Computed values

Compound & Case & Method & Remark & q for E$_{VBM}$ ≤ E$_F$ ≤ E$_{CBM}$ in a-InGaZnO$_4$ [e] \\
\hline
V_O + H near the interface of a-SiO$_2$ on a-InGaZnO$_4$ (model 2) & z = 1.3 Å into amorphous InGaZnO$_4$, with z = 0 at interface 2 & HSE06 hybrid DFT & one site in one model; shallow levels aren't counted; the passivant doesn't stay bonded at the defect; its depth differs with its charge & 3 \\